DFT results

Formula  System  Theory  Remark  Quadrupole coupling C_Q of ¹⁷O [MHz]  Field-gradient asymmetry η
low-density amorphous InGaZnO₄ (4.75 g/cm³)  O atom (bonded to 2 In and 1 Ga; 3.63 Å from the defect) at an O vacancy (charge +2; the missing O was bonded to 3 In; nearest metals In at 2.4 Å, In at 2.6 Å, In at 2.9 Å, Zn at 3.1 Å and In at 4.0 Å)  r2SCAN  such values missed their lab check; a learned potential made the glass; the sign means little, as η is near 1  4.13  1